formula	space group	system	functional	electronic density of states near the Fermi level (within about 0.4 eV) [states/eV per atom]
Mo6SbSe8	R-3	on the lattice of Mo6SbS8	PW91	0.362